Computed values

optB88-vdW//rev-vdW-DF2 predicts that the reaction Ru(Me-amd)2(CO)2* + O* → Ru(Me-amd)(CO)2* + CH3NC(CH3)(O)NCH3* on Ru(10-15) (Me-amd: N,N'-dimethylacetamidinate) (remark: this method puts whole depositions too far uphill) has a reaction energy at infinite separation of the adsorbed species of -0.12 eV.